Calculated properties

When Bi₂P₂Te₄IBr₃ (Cm) is calculated with PET-OMat-S+D3(BJ) (machine-learned potential), the bulk modulus is 20 GPa.